Simulation summary

interstitial C at the coincidence interface of CoAl(110) with Si-terminated 3C-SiC(111), one solute atom per 0.90 nm², matched at 8:11 surface cells, rotated by 12.4°, SiC strained by 3.1% and -3.3%
functional: r2SCAN meta-GGA
remark: not checked against measurements; an idealized interface, with no sites tried inside the SiC; the host has moments that may be an artifact; may not be fully relaxed; the interface was relaxed in a higher electronic state
energy of the solute at its most stable segregation site minus that at an interstitial site in bulk CoAl: -2.40 eV